DFT results

With r2SCAN+D3(BJ), we obtain for La4AsPBr4 [C2/m] a lowest q = 0 optical phonon frequency ν_opt (minus sign if imaginary) of 66.81 cm-1.

Calculations on Pb2SeTe [P4/nmm] (+0.8% biaxial strain in the (001) plane) with HISS yield a lowest q = 0 optical phonon frequency ν_opt (minus sign if imaginary) of -54.16 cm-1.

With r²SCAN, we obtain for Na4AuIBrCl [P2/m] a lowest q = 0 optical phonon frequency ν_opt (minus sign if imaginary) of 37.29 cm-1, a one-third of the trace of the high-frequency dielectric tensor of 3.457 and an isotropically averaged refractive index n(λ → ∞) of 1.859.

With GFN1-xTB (tight binding), we obtain for GaAlPAs [R3m] (-3% uniaxial strain along [0001], other dimensions held) a lowest q = 0 optical phonon frequency ν_opt (minus sign if imaginary) of 53.81 cm-1.

With r²SCAN, we obtain for GaPSSe3 [P1] (on the lattice of GaAsSSe3) a lowest q = 0 optical phonon frequency ν_opt (minus sign if imaginary) of 56.97 cm-1.

Calculations on YHOSe [P21/m] with HSE yield a lowest q = 0 optical phonon frequency ν_opt (minus sign if imaginary) of 94.91 cm-1.

Calculations on MgZn3Se2Te2 [P3m1] with vdW-DF-cx yield a lowest q = 0 optical phonon frequency ν_opt (minus sign if imaginary) of 31.33 cm-1.

With r²SCAN, we obtain for Mg2CdZn3Te6 [P3m1] a lowest q = 0 optical phonon frequency ν_opt (minus sign if imaginary) of 21.86 cm-1, a one-third of the trace of the high-frequency dielectric tensor of 6.719 and an isotropically averaged refractive index n(λ → ∞) of 2.592.